Calculated properties

Compound; Space group; System; Method; Volume [Å³ per atom]
Ti4C3N; Pm-3m; +3% uniaxial strain along [001]; PBE+D2; 10
ordered Cd0.5Hg0.5Se; P-4m2; under biaxial strain of +1% in the (001) plane; PET-OMAD-S (machine-learned potential); 29